Calculated properties

hydroxylated m-HfO$_2$(-111) (2.3 terminal OH/nm², 2.3 bridging OH/nm²), MoO2Cl2 adsorbed on a full inhibitor layer of (dimethylamino)trimethylsilane (bound by SiMe3(NMe2) + H* → SiC3H9* + C2H7N; 3.1 per nm²), less one molecule per cell,, cell footprint 1.31 nm², gas pressure set to 10 Pa
functional: transition-state theory on optB88-vdW//r2SCAN+rVV10
remark: not checked against measurements; the reference layer relaxed to a lower form; with estimated vibrations
log10(θ) at adsorption-desorption equilibrium for the intact molecule, 400 °C, reactions ignored: -0.8

clean (100)-oriented TiN surface, reaction [C6H6N]* + InCp → C5H5* + [C6H6N]In (InCp = (cyclopentadienyl)indium) at a full inhibitor layer of aniline (bound by aniline → C6H6N* + ½ H2; 4.5 per nm²), cell footprint 1.78 nm², gas pressure set to 10 Pa
functional: transition-state theory on r2SCAN+rVV10
remark: not checked against measurements; from a constrained structure, not a true saddle; its electronic state is in doubt; with estimated vibrations
Arrhenius E$_a$ of the reaction from the adsorbed state at 250 °C: 3.97 eV
log10 of the prefactor of the reaction from the adsorbed state in s⁻¹ at 250 °C: 12.5
log10 of the first-order rate constant for reaction of the adsorbed species, in s⁻¹, at 250 °C: -25.7